Calculated properties

* monoclinic ZrO2 in P21/c, Co dopant on a Zr site, charge state -2, total spin 3/2, approximate point group C1: DD-PBE0 on HSE06 geometries net spin on all the Co atoms 2.75 electrons, net spin on all the O atoms 0.23 electrons, net spin on all the Zr atoms 0.02 electrons